{"compound": "GaAs", "space_group": "F-43m", "system": "Bi on As's site at the As core of the 90° Shockley partial, Burgers vector 1/6⟨112⟩, line along ⟨110⟩, glide plane (111), core structure: glide set, with the double-period reconstruction, one defect per 16.0 Å of line", "method": "DFT-r2SCAN", "shortest bond length of Bi at the dislocation core in the 0 charge state [Å]": 2.65, "Löwdin atomic charge of Bi at the dislocation core (defect charge state 0) [e]": 0.33, "distance from the dislocation core center to the most stable site, q = 0 [Å]": 0.6, "excess Voronoi volume of its most stable site in the clean dislocation core, for charge state 0 [%]": 2.9}